PET-OMAD-S (machine-learned potential) gives Cs2TiBrI5 (space group I4mm) an arithmetic mean of the Voigt and Reuss shear moduli of 6.60 GPa, a VRH-averaged elastic modulus E of 16.81 GPa, an elastic modulus C11 of 23.24 GPa, an elastic modulus C12 of 5.00 GPa, an elastic modulus C13 of 9.16 GPa and an elastic modulus C33 of 18.04 GPa.
MACE-MPA-0 (machine-learned potential) gives L12 FeNi3 (space group #221) an arithmetic mean of the Voigt and Reuss shear moduli of 103.2 GPa, a VRH-averaged elastic modulus E of 266.4 GPa, an elastic modulus C11 of 307.8 GPa, an elastic modulus C12 of 164.3 GPa, an elastic modulus C44 of 131.7 GPa and a Hill-averaged Poisson ratio of 0.291. As measured, FeNi3 (Pm-3m) has a C11 of 246 GPa (298 K), a C12 of 148 GPa (298 K) and a C44 of 124 GPa (298 K).
MACE-MPA-0 (machine-learned potential) predicts that ZrHf3C3N (space group #47) has an arithmetic mean of the Voigt and Reuss shear moduli of 202.8 GPa, a VRH-averaged elastic modulus E of 493.4 GPa, a Hill-averaged Poisson ratio of 0.216, a longitudinal sound speed in the polycrystalline material of 7.037 km/s, a polycrystalline transverse sound velocity of 4.234 km/s and a Debye temperature from elastic wave velocities of 602.1 K.
Stillinger-Weber (force field) gives ordered Hg0.5Zn0.5S (space group #160) an arithmetic mean of the Voigt and Reuss shear moduli of 28.24 GPa, a VRH-averaged elastic modulus E of 76.43 GPa, an elastic modulus C11 of 131.5 GPa, an elastic modulus C12 of 66.22 GPa, an elastic modulus C13 of 63.89 GPa and an elastic modulus C33 of 130.0 GPa.
GFN1-xTB (tight binding) gives Ge3C (space group #8) an arithmetic mean of the Voigt and Reuss shear moduli of 40.31 GPa, a VRH-averaged elastic modulus E of 104.4 GPa, a Hill-averaged Poisson ratio of 0.294, a longitudinal sound speed in the polycrystalline material of 5.139 km/s, a polycrystalline transverse sound velocity of 2.774 km/s and a Debye temperature from elastic wave velocities of 350.3 K.
PBE+D3(BJ) gives ordered ZrS0.5Se1.5 (space group #164) (P-3m1-type order, 25% pairs of dissimilar atoms) an arithmetic mean of the Voigt and Reuss shear moduli of 27.03 GPa, a VRH-averaged elastic modulus E of 65.47 GPa, a maximum zone-centre vibrational frequency of the computational cell of 316.9 cm⁻¹ and a relative energy E_rel (reference: P3m1 ordering) of 0.004 meV per atom.
MACE-MPA-0 (machine-learned potential) gives AlGa2InO6 (space group #146) an arithmetic mean of the Voigt and Reuss shear moduli of 82.62 GPa, a VRH-averaged elastic modulus E of 215.9 GPa, an elastic modulus C11 of 332.0 GPa, an elastic modulus C12 of 152.4 GPa, an elastic modulus C13 of 108.4 GPa and an elastic modulus C33 of 285.4 GPa.
SevenNet-l3i5 (machine-learned potential) predicts that Ti2Ni (space group #225) has an arithmetic mean of the Voigt and Reuss shear moduli of 12.26 GPa, a VRH-averaged elastic modulus E of 35.09 GPa, an elastic modulus C11 of 125.7 GPa, an elastic modulus C12 of 65.44 GPa, an elastic modulus C44 of 6.02 GPa and a Hill-averaged Poisson ratio of 0.432.
MACE-MPA-0 (machine-learned potential) gives NbTaY3La3S14 (space group #1) an arithmetic mean of the Voigt and Reuss shear moduli of 22.70 GPa, a VRH-averaged elastic modulus E of 59.80 GPa, a Hill-averaged Poisson ratio of 0.317, a longitudinal sound speed in the polycrystalline material of 4.366 km/s, a polycrystalline transverse sound velocity of 2.260 km/s and a Debye temperature from elastic wave velocities of 261.6 K.
MACE-MPA-0 (machine-learned potential) gives Ba2SbNbO6 (space group #123) an arithmetic mean of the Voigt and Reuss shear moduli of 55.33 GPa, a VRH-averaged elastic modulus E of 141.2 GPa, an elastic modulus C11 of 215.7 GPa, an elastic modulus C12 of 61.22 GPa, an elastic modulus C13 of 56.99 GPa and an elastic modulus C33 of 170.6 GPa.
MACE-MPA-0 (machine-learned potential) predicts that AlGaSbAs (space group #160) has an arithmetic mean of the Voigt and Reuss shear moduli of 27.97 GPa, a VRH-averaged elastic modulus E of 72.02 GPa, an elastic modulus C11 of 101.1 GPa, an elastic modulus C12 of 38.53 GPa, an elastic modulus C13 of 30.02 GPa and an elastic modulus C33 of 109.2 GPa.
PET-OMat-S (machine-learned potential) predicts that Fe4Co2PtNi (space group Amm2) has an arithmetic mean of the Voigt and Reuss shear moduli of 48.14 GPa, a VRH-averaged elastic modulus E of 132.6 GPa, a Hill-averaged Poisson ratio of 0.378, a longitudinal sound speed in the polycrystalline material of 4.898 km/s, a polycrystalline transverse sound velocity of 2.170 km/s and a Debye temperature from elastic wave velocities of 317.8 K.
PET-OMAD-S (machine-learned potential) predicts that SnCdHg4Sr2 (space group #166) has an arithmetic mean of the Voigt and Reuss shear moduli of 9.16 GPa, a VRH-averaged elastic modulus E of 25.59 GPa, an elastic modulus C11 of 54.97 GPa, an elastic modulus C12 of 34.46 GPa, an elastic modulus C13 of 31.46 GPa and an elastic modulus C33 of 64.59 GPa.
MACE-MPA-0 (machine-learned potential) predicts that Mg4As2Te (space group #123) has an arithmetic mean of the Voigt and Reuss shear moduli of 18.86 GPa, a VRH-averaged elastic modulus E of 49.79 GPa, an elastic modulus C11 of 86.00 GPa, an elastic modulus C12 of 22.45 GPa, an elastic modulus C13 of 22.59 GPa and an elastic modulus C33 of 109.7 GPa.
MACE-MPA-0 (machine-learned potential) gives SnHfZr2Te8 (space group #10) an arithmetic mean of the Voigt and Reuss shear moduli of 7.75 GPa and a VRH-averaged elastic modulus E of 18.54 GPa.
DFT-PBEsol predicts that Ag2ZnSnS4 (space group I-42m) has an arithmetic mean of the Voigt and Reuss shear moduli of 18.90 GPa, a VRH-averaged elastic modulus E of 51.76 GPa, a total-energy difference E − E_Pmn21 of 7.04 meV per atom, a Hill-averaged Poisson ratio of 0.370, a longitudinal sound speed in the polycrystalline material of 4.305 km/s and a polycrystalline transverse sound velocity of 1.958 km/s.
MACE-MPA-0 (machine-learned potential) gives face-centered cubic elemental ruthenium an arithmetic mean of the Voigt and Reuss shear moduli of 214.8 GPa, a VRH-averaged elastic modulus E of 527.0 GPa, an elastic modulus C11 of 524.3 GPa, an elastic modulus C12 of 220.5 GPa, an elastic modulus C44 of 270.9 GPa and a Hill-averaged Poisson ratio of 0.227. Experimentally, Ru (P63/mmc) has a shear modulus of 170 GPa (296 K). Experimentally, Ru (cph, P63/mmc) has a Young's modulus of 417 GPa. Experimentally, Ru (hcp, P63/mmc) has a Poisson's ratio of 0.25.
SevenNet-l3i5 (machine-learned potential) predicts that CaZn3O4 (space group P3m1) has an arithmetic mean of the Voigt and Reuss shear moduli of 23.42 GPa, a VRH-averaged elastic modulus E of 65.55 GPa, an elastic modulus C11 of 153.1 GPa, an elastic modulus C12 of 87.16 GPa, an elastic modulus C13 of 81.48 GPa and an elastic modulus C33 of 170.5 GPa.
MACE-MPA-0 (machine-learned potential) gives Zr2MnCoSe2 (space group R3m) an arithmetic mean of the Voigt and Reuss shear moduli of 31.84 GPa, a VRH-averaged elastic modulus E of 89.66 GPa, an elastic modulus C11 of 202.3 GPa, an elastic modulus C12 of 140.9 GPa, an elastic modulus C13 of 140.3 GPa and an elastic modulus C33 of 210.5 GPa.
DFT-PBEsol predicts that CoMnC2O6 (space group #148) has an arithmetic mean of the Voigt and Reuss shear moduli of 48.41 GPa, a VRH-averaged elastic modulus E of 127.4 GPa, an elastic modulus C11 of 222.2 GPa, an elastic modulus C12 of 107.0 GPa, an elastic modulus C13 of 73.59 GPa and an elastic modulus C33 of 134.6 GPa.
GFN1-xTB (tight binding) gives ordered Ga0.2Al0.8As (space group #8) an arithmetic mean of the Voigt and Reuss shear moduli of 28.31 GPa, a VRH-averaged elastic modulus E of 74.08 GPa, a Hill-averaged Poisson ratio of 0.309, an estimated Vickers hardness (empirical correlation) of 4.274 GPa, a longitudinal sound speed in the polycrystalline material of 4.969 km/s and a polycrystalline transverse sound velocity of 2.614 km/s.
DFT-PBEsol gives ordered Sn0.25Si0.75 (space group #115) an arithmetic mean of the Voigt and Reuss shear moduli of 46.34 GPa, a VRH-averaged elastic modulus E of 114.0 GPa, an elastic modulus C11 of 139.4 GPa, an elastic modulus C12 of 24.92 GPa, an elastic modulus C13 of 47.04 GPa and an elastic modulus C33 of 117.5 GPa.
MACE-MPA-0 (machine-learned potential) predicts that AlInScN3 (space group #156) has an arithmetic mean of the Voigt and Reuss shear moduli of 109.4 GPa, a VRH-averaged elastic modulus E of 278.7 GPa, an elastic modulus C11 of 376.1 GPa, an elastic modulus C12 of 145.1 GPa, an elastic modulus C13 of 102.0 GPa and an elastic modulus C33 of 395.1 GPa.
DFT-r2SCAN predicts that trigonal tellurium (space group #154) has an arithmetic mean of the Voigt and Reuss shear moduli of 11.45 GPa, a VRH-averaged elastic modulus E of 27.84 GPa, an elastic modulus C11 of 20.76 GPa, an elastic modulus C12 of 5.35 GPa and an elastic modulus C13 of 16.80 GPa. In the lab, it shows a shear modulus of 16.7 GPa (polycrystal, 298 K), a Young's modulus of 43 GPa (trigonal), a C11 of 32.8 GPa (trigonal, adiabatic), a C12 of 8.6 GPa (trigonal, adiabatic) and a C13 of 24.9 GPa (single crystal).
PET-OMat-S (machine-learned potential) predicts that Fe3Mn (space group #166) has an arithmetic mean of the Voigt and Reuss shear moduli of 82.12 GPa, a VRH-averaged elastic modulus E of 212.2 GPa, an elastic modulus C11 of 300.7 GPa, an elastic modulus C12 of 113.7 GPa, an elastic modulus C13 of 98.19 GPa and an elastic modulus C33 of 309.5 GPa.
SevenNet-0 (machine-learned potential) gives Hf5CN4 (space group #166) an arithmetic mean of the Voigt and Reuss shear moduli of 103.9 GPa, a VRH-averaged elastic modulus E of 275.9 GPa, an elastic modulus C11 of 403.3 GPa, an elastic modulus C12 of 194.2 GPa, an elastic modulus C13 of 209.8 GPa and an elastic modulus C33 of 373.1 GPa.
MACE-MPA-0 (machine-learned potential) gives Fe2BiAlO6 (space group #146) an arithmetic mean of the Voigt and Reuss shear moduli of 60.10 GPa, a VRH-averaged elastic modulus E of 159.7 GPa, an elastic modulus C11 of 262.0 GPa, an elastic modulus C12 of 128.8 GPa, an elastic modulus C13 of 99.55 GPa and an elastic modulus C33 of 225.0 GPa.
DFT-PBE gives InGaS3 (space group R3c) an arithmetic mean of the Voigt and Reuss shear moduli of 17.12 GPa, a VRH-averaged elastic modulus E of 47.46 GPa, an elastic modulus C11 of 115.4 GPa, an elastic modulus C12 of 72.17 GPa, an elastic modulus C13 of 37.81 GPa and an elastic modulus C33 of 105.1 GPa.
DFT-PBEsol gives Ga2InAs3 (space group #119) (remark: doubtful) an arithmetic mean of the Voigt and Reuss shear moduli of 33.40 GPa, a VRH-averaged elastic modulus E of 84.65 GPa, an elastic modulus C11 of 110.0 GPa, an elastic modulus C12 of 28.04 GPa, an elastic modulus C13 of 44.10 GPa and an elastic modulus C33 of 93.31 GPa.
SevenNet-l3i5 (machine-learned potential) gives ZrHfGe2O8 (space group #82) an arithmetic mean of the Voigt and Reuss shear moduli of 83.80 GPa, a VRH-averaged elastic modulus E of 222.1 GPa, an elastic modulus C11 of 376.3 GPa, an elastic modulus C12 of 169.1 GPa, an elastic modulus C13 of 137.8 GPa and an elastic modulus C33 of 290.1 GPa.
PET-OMat-S (machine-learned potential) gives ordered Ge0.125Si0.875 (space group #215) an arithmetic mean of the Voigt and Reuss shear moduli of 58.85 GPa, a VRH-averaged elastic modulus E of 143.1 GPa, an elastic modulus C11 of 143.2 GPa, an elastic modulus C12 of 54.11 GPa, an elastic modulus C44 of 70.94 GPa and a Hill-averaged Poisson ratio of 0.215.
PET-OMat-S (machine-learned potential) predicts that SnSi4Ge5 (space group R3m) has an arithmetic mean of the Voigt and Reuss shear moduli of 43.67 GPa, a VRH-averaged elastic modulus E of 106.7 GPa, an elastic modulus C11 of 126.1 GPa, an elastic modulus C12 of 33.36 GPa, an elastic modulus C13 of 28.68 GPa and an elastic modulus C33 of 141.7 GPa.